formula	space group	functional	computed bandgap difference (lowest direct − fundamental, DD-RSH-CAM) [eV]
monoclinic Ba2F4O3W	Cc	DD-RSH-CAM with spin-orbit coupling	0.00